Calculated properties

1. CaCoC (P21/c): the RPA on formation and cohesion (on r²SCAN's orbitals) atomisation energy per atom within the random phase approximation (RPA) 4.36 eV atom⁻¹